{"compound": "RbAgTl2BrCl3", "space_group": "Pm", "method": "DFT (r2SCAN)", "minimum optical phonon frequency ω_min at the Γ point (imaginary modes negative) [cm^-1]": 22.41, "⟨ε∞⟩": 3.506, "n∞ (orientational average)": 1.872}